B2GP-PLYP-D3(BJ)//ωB97X-D3(BJ) gives the gas-phase dissociation BMe2(PH3) → BMe(PH3) + CH3 (remark: not checked against measurements; a ground state's spin is unsure) a bond cleavage energy at 0 K of 3.88 eV.
ωB97M-V//ωB97X-D3(BJ) gives the Si(NH2) + Cl channel of gas-phase SiCl(NH2) dissociation (remark: not checked against measurements) a bond cleavage energy at 0 K of 4.61 eV.
B2GP-PLYP-D3(BJ)//ωB97X-D3(BJ) predicts that the gas-phase dissociation SnMeI → SnI + CH3 (remark: not checked against measurements) has a bond cleavage energy at 0 K of 2.25 eV.
PBE0-D3(BJ)//ωB97X-D3(BJ) predicts that the Si(CF3) + F channel of gas-phase Si(CF3)F dissociation (remark: not checked against measurements) has a bond cleavage energy at 0 K of 6.04 eV.
B2GP-PLYP-D3(BJ)//ωB97X-D3(BJ) predicts that the gas-phase dissociation AlHFCl → AlFCl + H (remark: not checked against measurements) has a bond cleavage energy at 0 K of 3.52 eV.
ωB97M-V//ωB97X-D3(BJ) gives the gas-phase dissociation SiH3F → SiH2F + H (remark: not checked against measurements) a bond cleavage energy at 0 K of 4.01 eV.
r2SCAN-D4//ωB97X-D3(BJ) gives the gas-phase dissociation Mo(acac) → Mo + acac (acac: acetylacetonato) (remark: not checked against measurements; a ground state's spin is unsure) a bond cleavage energy at 0 K of 3.06 eV.
CCSD(T)//ωB97X-D3(BJ) predicts that the gas-phase dissociation nPrNH2 → CH3CH2CH2NH + H (parent molecule: propylamine) (remark: not checked against measurements) has a bond cleavage energy at 0 K of 4.20 eV.
r2SCAN-D4//ωB97X-D3(BJ) gives the gas-phase dissociation Ir(C5Me5)(C2H4) → Ir(C5Me5) + C2H4 (remark: not checked against measurements; a ground state's spin is unsure) a bond cleavage energy at 0 K of 2.99 eV.
B2GP-PLYP-D3(BJ)//ωB97X-D3(BJ) gives the gas-phase dissociation SiCl2(NHtBu) → SiCl(NHtBu) + Cl (remark: not checked against measurements) a bond cleavage energy at 0 K of 2.69 eV.
B2GP-PLYP-D3(BJ)//ωB97X-D3(BJ) gives the AsH(SiH3) + H channel of gas-phase AsH2(SiH3) dissociation (remark: not checked against measurements) a bond cleavage energy at 0 K of 3.01 eV.
PBE0-D3(BJ)//ωB97X-D3(BJ) gives the gas-phase dissociation tBu-amd → (CH3)3CNCNC(CH3)3 + CH3 (parent molecule: the neutral radical of the N,N'-di-tert-butylacetamidinato ligand) (remark: not checked against measurements) a bond cleavage energy at 0 K of 0.68 eV.
r2SCAN-D4//ωB97X-D3(BJ) predicts that the gas-phase dissociation Ru(C4H6) → Ru + 1,3-C4H6 (ligand: butadiene) (remark: not checked against measurements; an atom's spin-orbit lowering may be too small) has a bond cleavage energy at 0 K of 2.44 eV.
r2SCAN-D4//ωB97X-D3(BJ) predicts that the CH2ICH2 + H channel of gas-phase C2H5I dissociation (parent molecule: iodoethane) (remark: not checked against measurements) has a bond cleavage energy at 0 K of 3.81 eV.
r2SCAN-D4//ωB97X-D3(BJ) gives the gas-phase dissociation Si(CF3)2 → Si(CF3) + CF3 (remark: not checked against measurements) a bond cleavage energy at 0 K of 2.74 eV.
B2GP-PLYP-D3(BJ)//ωB97X-D3(BJ) gives the CHI2 + F channel of gas-phase CHFI2 dissociation (remark: not checked against measurements) a bond cleavage energy at 0 K of 4.35 eV.
B2GP-PLYP-D3(BJ)//ωB97X-D3(BJ) gives the gas-phase dissociation Nb(OMe)2 → Nb(OMe) + OCH3 (remark: not checked against measurements) a bond cleavage energy at 0 K of 5.37 eV.
r2SCAN-D4//ωB97X-D3(BJ) gives the gas-phase dissociation Si(OMe)3(StBu) → Si(OMe)2(StBu) + OCH3 (remark: not checked against measurements) a bond cleavage energy at 0 K of 4.81 eV.
B2GP-PLYP-D3(BJ)//ωB97X-D3(BJ) gives the NbOF + O channel of gas-phase NbO2F dissociation (remark: not checked against measurements) a bond cleavage energy at 0 K of 6.95 eV.
CCSD(T)//ωB97X-D3(BJ) gives the GeHF2 + F channel of gas-phase GeHF3 dissociation (remark: not checked against measurements) a bond cleavage energy at 0 K of 5.59 eV.
B2GP-PLYP-D3(BJ)//ωB97X-D3(BJ) predicts that the gas-phase dissociation CF3CHFCHF2 → CHF2CHCF3 + F (parent molecule: 1,1,1,2,3,3-hexafluoropropane) (remark: not checked against measurements) has a bond cleavage energy at 0 K of 4.58 eV.
r2SCAN-D4//ωB97X-D3(BJ) gives the gas-phase dissociation AlH(NEtMe2) → Al(NEtMe2) + H (remark: not checked against measurements) a bond cleavage energy at 0 K of 2.99 eV.
CCSD(T)//ωB97X-D3(BJ) predicts that the MnO + Br channel of gas-phase MnOBr dissociation (remark: not checked against measurements) has a bond cleavage energy at 0 K of 3.11 eV.
r2SCAN-D4//ωB97X-D3(BJ) gives the gas-phase dissociation SiH(NsBu2) → Si(NsBu2) + H (remark: not checked against measurements) a bond cleavage energy at 0 K of 3.09 eV.
PBE0-D3(BJ)//ωB97X-D3(BJ) gives the gas-phase dissociation Ru(CO)3(tBu-dad) → Ru(CO)3 + tBu-dad (tBu-dad: 1,4-di-tert-butyl-1,4-diazabutadiene) (remark: not checked against measurements) a bond cleavage energy at 0 K of 2.74 eV.
CCSD(T)//ωB97X-D3(BJ) predicts that the gas-phase dissociation MoO2Cl(NH2) → MoO2(NH2) + Cl (remark: not checked against measurements; some of this molecule's thresholds have a large triples correction) has a bond cleavage energy at 0 K of 4.27 eV.
CCSD(T)//ωB97X-D3(BJ) gives the GaF(OH) + F channel of gas-phase GaF2(OH) dissociation (remark: not checked against measurements) a bond cleavage energy at 0 K of 5.35 eV.
r2SCAN-D4//ωB97X-D3(BJ) predicts that the gas-phase dissociation Rh(CO)(CNMe) → Rh(CNMe) + CO (CNMe: methyl isocyanide) (remark: not checked against measurements) has a bond cleavage energy at 0 K of 2.06 eV.
PBE0-D3(BJ)//ωB97X-D3(BJ) predicts that the gas-phase dissociation ZrF(NMe2) → ZrF + NMe2 (remark: not checked against measurements; a ground state's spin is unsure) has a bond cleavage energy at 0 K of 3.99 eV.
B2GP-PLYP-D3(BJ)//ωB97X-D3(BJ) predicts that the removal of NH2 from gaseous InCl(NH2) to leave InCl (remark: not checked against measurements) has a bond cleavage energy at 0 K of 0.85 eV.
B2GP-PLYP-D3(BJ)//ωB97X-D3(BJ) gives the gas-phase dissociation RhCp(C2H4)2 → Rh(C2H4)2 + Cp (remark: not checked against measurements) a bond cleavage energy at 0 K of 3.82 eV.
PBE0-D3(BJ)//ωB97X-D3(BJ) gives the GeI + O channel of gas-phase GeOI dissociation (remark: not checked against measurements) a bond cleavage energy at 0 K of 4.06 eV.